Calculations on substitutional Zn on the Zr site (Zn$_\text{Zr}$) in ferroelectric orthorhombic zirconium(IV) oxide with r2SCAN with HSE06 band edges (remark: the host's gap may be too narrow; the carriers probably lie mostly on the host's atoms) yield a trap level E$_{t}$ − E$_{v}$ (+2/0) of 0.94 eV, a trap depth E$_{c}$ − E$_{t}$ (+2/0) of 4.55 eV, a trap level E$_{t}$ − E$_{v}$ (0/-2) of 1.29 eV and a trap depth E$_{c}$ − E$_{t}$ (0/-2) of 4.21 eV.

Calculations on As on Si's site next to interstitial N in diamond cubic Si (Fd-3m) (net spin 1 μB at charge +1 and 0 μB at charge 0) with HISS (remark: one charge is never the lowest (negative U); this method missed its lab check) yield a trap level E$_{t}$ − E$_{v}$ (+1/0) of 0.25 eV and a trap depth E$_{c}$ − E$_{t}$ (+1/0) of 1.18 eV.

Calculations on interstitial Ar in BN (F-43m) with r2SCAN with HSE06 band edges (remark: the carriers may be the host's own; a lower state may be missing; an unsure finite-size correction; the host's gap may be too narrow) yield a trap level E$_{t}$ − E$_{v}$ (+2/+1) of 2.53 eV and a trap depth E$_{c}$ − E$_{t}$ (+2/+1) of 3.26 eV.

With r2SCAN with HSE06 band edges, we obtain for substitutional Mn on the Ba site (Mn$_\text{Ba}$) in rhombohedral barium metatitanate (remark: less sure for a partly filled d or f shell; the host's gap is unsure; this method missed its lab check) a trap level E$_{t}$ − E$_{v}$ (+4/+1) of 0.93 eV and a trap depth E$_{c}$ − E$_{t}$ (+4/+1) of 3.03 eV.

With HISS, we obtain for a Mg–H defect pair (Mg$_\text{Ga}$–H$_\text{i}$) in GaAs (gallium monoarsenide) (spin-polarized, total moment 1 μB at charge state -1 and 0 μB at charge state -2, not the lowest-energy structure but a metastable one at charge state -1) (remark: one charge is never the lowest (negative U); the pair isn't bound at some charges; this method missed its lab check) a trap level E$_{t}$ − E$_{v}$ (-1/-2) of 0.45 eV and a trap depth E$_{c}$ − E$_{t}$ (-1/-2) of 1.27 eV.

With HSE06, we obtain for the As interstitial (As$_\text{i}$) in trigonal tellurium (remark: an unsure finite-size correction; a lower state may be missing; spin-orbit coupling matters here, and is left out; a charge may not be stable; this method missed its lab check) a trap level E$_{t}$ − E$_{v}$ (+3/+1) of 0.07 eV, a trap depth E$_{c}$ − E$_{t}$ (+3/+1) of 0.55 eV, a trap depth E$_{c}$ − E$_{t}$ (+1/0) of 0.24 eV and a trap depth E$_{c}$ − E$_{t}$ (0/-1) of 0.18 eV.

Calculations on substitutional Re on the Sc site (Re$_\text{Sc}$) in cubic scandium sesquioxide (Ia$\bar{3}$) (lattice site of multiplicity 8 and Wyckoff letter a, bonded to 6 O, bond lengths averaging 2.12 Å) with G₀W₀@r2SCAN + r2SCAN relaxation energies (remark: spin-orbit coupling matters here, and is left out; less sure for a partly filled d or f shell; an unsure finite-size correction; the host's gap may be too narrow; not converged with the cell's size; not checked against measurements) yield a trap level E$_{t}$ − E$_{v}$ (+4/+3) of 1.17 eV.

With HISS, we obtain for a C–vacancy defect pair (C$_\text{Si}$–V$_\text{Si}$) in 4H-carborundum (hexagonal and quasi-cubic Si sites, net spin 2 μB at charge 0 and 3 μB at charge -1, metastable configuration at charge 0) (remark: may be a broken-symmetry spin state; the spin is unsure; this method missed its lab check) a trap level E$_{t}$ − E$_{v}$ (0/-1) of 1.79 eV and a trap depth E$_{c}$ − E$_{t}$ (0/-1) of 1.89 eV.

Calculations on substitutional Pb on the Al site (Pb$_\text{Al}$) in alpha-aluminum(III) oxide (R$\bar{3}$c) (lowest-energy configuration for each charge state) with HSE06 (remark: not checked against measurements) yield a trap level E$_{t}$ − E$_{v}$ (0/-1) of 4.32 eV, a pressure coefficient of ε(0/-1) − E$_{V}$ of 24 meV/GPa and a shift per unit pressure of the (0/-1) trap depth measured from the conduction band edge, E$_{C}$ − E$_{T}$ of 27 meV/GPa.

With r2SCAN, we obtain for a Sn–O defect pair (Sn$_\text{Si}$–O$_\text{i}$) in α-quartz silicon(IV) oxide (lowest-energy configuration for each charge state) (remark: one charge would lose its carrier to a band; not checked against measurements) a trap level E$_{t}$ − E$_{v}$ (+2/+1) of -0.17 eV, a pressure coefficient of ε(+2/+1) − E$_{V}$ of 49 meV/GPa and a shift per unit pressure of the (+2/+1) trap depth measured from the conduction band edge, E$_{C}$ − E$_{T}$ of 44 meV/GPa.

With DD-RSH-CAM, we obtain for substitutional Pd on the Pb site (Pd$_\text{Pb}$) in Pb$_{2}$ZrTiO$_{6}$ (lead zirconate titanate 50/50) (R3m) (lattice site of multiplicity 3 and Wyckoff letter a, bonded to 9 O, bond lengths averaging 2.77 Å) (remark: a lower state may be missing; less sure for a partly filled d or f shell) a trap level E$_{t}$ − E$_{v}$ (0/-1) of 2.55 eV, a trap depth E$_{c}$ − E$_{t}$ (0/-1) of 1.86 eV, a trap level E$_{t}$ − E$_{v}$ (-1/-2) of 3.42 eV and a trap depth E$_{c}$ − E$_{t}$ (-1/-2) of 1.00 eV.

Calculations on interstitial Pd in orthorhombic Sb2Se3 (Pnma) with HSE06 (remark: a lower state may be missing; less sure for a partly filled d or f shell; a charge may not be stable; this method missed its lab check) yield a trap level E$_{t}$ − E$_{v}$ (+4/+2) of 0.18 eV and a trap depth E$_{c}$ − E$_{t}$ (+4/+2) of 1.26 eV.

Calculations on substitutional Sr on the Hf site (Sr$_\text{Hf}$) in HfZrO$_{4}$ (hafnium zirconate) (Pc) (net magnetization 1 μB (q = +1), 0 μB (q = 0)) with HISS (remark: the same atoms are lower as another defect; the host itself traps this carrier about as well; this method missed its lab check) yield a trap level E$_{t}$ − E$_{v}$ (+1/0) of 1.21 eV and a trap depth E$_{c}$ − E$_{t}$ (+1/0) of 5.29 eV.

With HSE06, we obtain for substitutional Nb on the Mg site (Nb$_\text{Mg}$) in magnesium aluminium oxide spinel (Fd$\bar{3}$m) (remark: less sure for a partly filled d or f shell; a charge may not be stable; the carriers may be the host's own; the host's gap may be too narrow) a trap level E$_{t}$ − E$_{v}$ (0/-2) of 7.08 eV and a trap depth E$_{c}$ − E$_{t}$ (0/-2) of 0.10 eV.

Calculations on the Mo interstitial (Mo$_\text{i}$) in CdMg$_{3}$Te$_{4}$ (P$\bar{4}$3m) (ordered phase of the alloy) with HSE06 (remark: a lower state may be missing; spin-orbit coupling matters here, and is left out; less sure for a partly filled d or f shell; the host's gap may be too narrow; this method missed its lab check) yield a trap level E$_{t}$ − E$_{v}$ (+3/+2) of 0.35 eV, a trap depth E$_{c}$ − E$_{t}$ (+3/+2) of 2.40 eV, a trap level E$_{t}$ − E$_{v}$ (+2/+1) of 0.89 eV, a trap depth E$_{c}$ − E$_{t}$ (+2/+1) of 1.87 eV, a trap level E$_{t}$ − E$_{v}$ (+1/0) of 2.20 eV and a trap depth E$_{c}$ − E$_{t}$ (+1/0) of 0.55 eV.

Calculations on Ca on Mo's site in free-standing monolayer 2H-MoS2 with rev-vdW-DF2 (remark: such values missed their lab check) yield a trap level E$_{t}$ − E$_{v}$ (+1/0) of -0.10 eV, a trap depth E$_{c}$ − E$_{t}$ (+1/0) of 1.83 eV, a vacuum-referenced (+1/0) charge transition level of -6.26 eV, a trap level E$_{t}$ − E$_{v}$ (0/-1) of 0.81 eV, a trap depth E$_{c}$ − E$_{t}$ (0/-1) of 0.92 eV and a vacuum-referenced (0/-1) charge transition level of -5.35 eV.